First-principles data

Crystal, Symmetry, Case, Functional, Binding energy (BE) of one additional C atom [eV], Relaxation volume of one C interstitial [Å³], Difference in total cell magnetic moment (with minus without one interstitial C atom) [μ_B]
Sc5Ni4Si6, Immm, interstitial C, r2SCAN, -1.40, 4.6, 0.00